Simulation summary

Q: What does BLYP give for MnFePtCo5 (Pmmm) (-3.6% uniaxial strain along [001])?
A: The calculated bandgap is 0.00 eV.